Compound  Symmetry  System  Method  Remark  Result
cubic Mo3Si  Pm-3n  Mn impurity, rich limits set by the pure elements or spontaneous vacancies, ignoring other compounds  PBEsol on r2SCAN geometries  the same calculation in r2SCAN missed its lab check; this route is in doubt  equilibrium E_a for Mo-vacancy-assisted diffusion from the ground-state site, Mo-rich 4.86 eV; equilibrium E_a for Mo-vacancy-assisted diffusion from the ground-state site, Si-rich 4.17 eV
hexagonal MoP  P-6m2  Ag impurity, rich limits set by the pure elements or spontaneous vacancies, ignoring other compounds  PBEsol on r2SCAN geometries  the same calculation in r2SCAN missed its lab check; this route is in doubt  equilibrium E_a for Mo-vacancy-assisted diffusion from the ground-state site, Mo-rich 7.07 eV; equilibrium E_a for Mo-vacancy-assisted diffusion from the ground-state site, P-rich 4.73 eV
orthorhombic MoN  Pnma  Cd impurity, rich limits set by the pure elements or spontaneous vacancies, ignoring other compounds  PBEsol on r2SCAN geometries  the same calculation in r2SCAN missed its lab check; the perfect host can distort, which makes this less sure; this route is in doubt  equilibrium E_a for Mo-vacancy-assisted diffusion from the ground-state site, Mo-rich 3.85 eV; equilibrium E_a for Mo-vacancy-assisted diffusion from the ground-state site, N-rich 2.78 eV
Mo3Al  Pm-3n  dissolved Ru, rich limits set by the pure elements or spontaneous vacancies, ignoring other compounds  optB86b-vdW on r2SCAN geometries  the same calculation in r2SCAN missed its lab check; this route is in doubt  equilibrium E_a for Mo-vacancy-assisted diffusion from the ground-state site, Mo-rich 6.11 eV; equilibrium E_a for Mo-vacancy-assisted diffusion from the ground-state site, Al-rich 5.81 eV
orthorhombic Mo2C  Pbcn  Ga impurity, rich limits set by the pure elements or spontaneous vacancies, ignoring other compounds  r²SCAN  this method missed its lab check  equilibrium E_a for Mo-vacancy-assisted diffusion from the ground-state site, Mo-rich 4.95 eV; equilibrium E_a for Mo-vacancy-assisted diffusion from the ground-state site, C-rich 4.70 eV
hexagonal MoC  P-6m2  Hf impurity, rich limits set by the pure elements or spontaneous vacancies, ignoring other compounds  optB86b-vdW on r2SCAN geometries  the same calculation in r2SCAN missed its lab check  equilibrium E_a for Mo-vacancy-assisted diffusion from the ground-state site, Mo-rich 8.75 eV; equilibrium E_a for Mo-vacancy-assisted diffusion from the ground-state site, C-rich 8.30 eV